Computed values

| Formula | Space group | Method | Result |
|---|---|---|---|
| Rb5ClF4 | C2/m | r²SCAN+rVV10 | electron mass 20° off the [101] direction 0.46 m_0; effective mass of electrons in the [10−1] direction 0.47 m_0; effective mass of electrons along the crystallographic b axis 0.48 m_0 |
| LiTlPuCl5 | C2/c | r²SCAN+rVV10 | conduction-band effective mass along c 8.8 m_0 |
| ZnInCrS4 | Imma | r²SCAN | effective mass of electrons along the crystallographic b axis 0.66 m_0; electron effective mass along [100] 0.76 m_0; conduction-band effective mass along c 2.3 m_0 |
| LiCaI3 | P21/m | r²SCAN+rVV10 | effective mass of electrons along the crystallographic b axis 0.41 m_0; electron mass 8° off the [10−1] direction 1.0 m_0; effective electron mass at 26° to the a* axis 3.0 m_0 |
| Na4CuO3 | Cc | r²SCAN | effective electron mass at 4° to the a* axis 5.1 m_0; effective mass of electrons along the crystallographic b axis 5.7 m_0; electron effective mass along a direction 4° from [001] 12 m_0 |
| MgGaAlTe2Se2 | C2 | r²SCAN+rVV10 | effective mass of electrons at an angle of 3° to the crystallographic a axis 0.29 m_0; effective mass of electrons along the crystallographic b axis 0.35 m_0; effective mass of electrons at an angle of 3° to the normal of the ab plane 0.41 m_0 |
| KCu2TaSe4 | Ama2 | r²SCAN+rVV10 | electron effective mass along [100] 0.77 m_0; conduction-band effective mass along c 2.0 m_0; effective mass of electrons along the crystallographic b axis 14 m_0 |
| NaLi2AlH6 | R3 | r²SCAN | electron eff. mass (ab plane) 0.78 m_0; conduction-band effective mass along c 0.32 m_0 |
| SrFePuO5 | C2/c | r²SCAN+U | conduction-band effective mass along c 33 m_0 |
| LiTl2MnF6 | I4/mmm | r²SCAN+U | electron eff. mass (ab plane) 4.3 m_0 |
| C10H10N2O8S2Zn | P-1 | r²SCAN+rVV10 | electron effective mass m_e* (2° off the b-axis) 3.3 m_0; electron effective mass along a direction 11° from [001] 28 m_0; effective mass of electrons normal to the (100) plane 36 m_0 |
| Y2MgF8 | C2/m | r²SCAN | electron effective mass along a direction 2° from [001] 0.66 m_0; effective electron mass at 2° to the a* axis 0.80 m_0; effective mass of electrons along the crystallographic b axis 1.2 m_0 |
| Gd2Ti2O7 | Cmc21 | r²SCAN | electron effective mass along [100] 1.2 m_0; conduction-band effective mass along c 38 m_0 |
| K2TlBiF6 | R3 | r²SCAN | electron eff. mass (ab plane) 0.88 m_0; conduction-band effective mass along c 0.84 m_0 |
| RaPbBr4 | P4/mmm | r²SCAN+rVV10 | electron eff. mass (ab plane) 0.30 m_0; conduction-band effective mass along c 1.1 m_0 |
| Sr2IF3 | C2/m | r²SCAN | effective mass of electrons along the crystallographic b axis 0.52 m_0; electron mass 7° off the [101] direction 0.99 m_0; electron mass 21° off the [10−1] direction 1.1 m_0 |
| Rb2PtTeSe | Imm2 | r²SCAN+rVV10 | electron effective mass along [100] 0.32 m_0; conduction-band effective mass along c 0.50 m_0; effective mass of electrons along the crystallographic b axis 6.6 m_0 |
| columbite CoNb2O6 | - | r²SCAN+U | electron effective mass along [100] 2.4 m_0; conduction-band effective mass along c 3.5 m_0; effective mass of electrons along the crystallographic b axis 3.6 m_0 |
| TaTeO5 | P1 | r²SCAN | electron effective mass m_e* (20° off the b-axis) 0.84 m_0; electron mass 17° off the [11−1] direction 1.2 m_0; electron mass 15° off the [101] direction 1.8 m_0 |
| RbLiNpO3 | Cmcm | r²SCAN | conduction-band effective mass along c 2.5 m_0; electron effective mass along [100] 2.9 m_0 |
| Cs3TbY2S6 | C2/m | r²SCAN+rVV10 | electron effective mass along [100] 0.45 m_0; effective mass of electrons along the crystallographic b axis 0.45 m_0; effective electron mass along c* 0.57 m_0 |
| Cu6TaVTe8 | P-4m2 | r²SCAN+rVV10 | electron eff. mass (ab plane) 1.5 m_0; conduction-band effective mass along c 1.3 m_0 |
| PuB4O8 | C2/c | r²SCAN | conduction-band effective mass along c 18 m_0; effective mass of electrons along the crystallographic b axis 23 m_0 |
| CrI2·2H2O | C2/m | r²SCAN+U+rVV10 | electron mass 2° off the [10−1] direction 1.1 m_0; effective mass of electrons at an angle of 23° to the normal of the ab plane 1.6 m_0; effective mass of electrons along the crystallographic b axis 3.8 m_0 |